cubic FeCo(110) slab (#221), 9.9 Å film by PET-OMat-S (machine-learned potential) -> surface energy γ 2.31 J/m2
cubic AgPdSr2(110) slab (#225), 13.2 Å film by rev-vdW-DF2 (remark: doubtful: it includes the strain energy of another functional's geometry) -> surface energy γ 0.66 J/m2
hexagonal Y2TeSe(11-20) slab (#194), 4.1 Å film by PBEsol -> surface energy γ 0.82 J/m2
orthorhombic Pd5RuGeSi2(110) slab (#38), 3.5 Å film by PBEsol -> surface energy γ 1.74 J/m2
monoclinic Ag2Cr2SbS6(010) slab (#12), 16.1 Å film by LDA+U (remark: doubtful: it includes the strain energy of another functional's geometry) -> surface energy γ 0.67 J/m2
rhombohedral Zn3Cd2S3Se2(11-20) slab (#160), 4.0 Å film by r2SCAN -> surface energy γ 0.33 J/m2
tetragonal Ag4Au4Pt(001) slab (#139), 4.1 Å film by EAM (force field) -> surface energy γ 1.12 J/m2
CaPt2GaSi (P4/nmm), (100) surface, 6.2 Å film by r2SCAN+D3(BJ)-ATM -> surface energy γ 1.29 J/m2